Simulation summary

r2SCAN on r2SCAN+rVV10 geometries gives an unsupported GaN(110) film (NaCl structure, Fm-3m, 10 cation layers) (no adsorbates) (remark: not checked against measurements) an energy of the crystal that it was cut from relative to the bulk wurtzite (P63mc) phase of 929.5 meV per cation.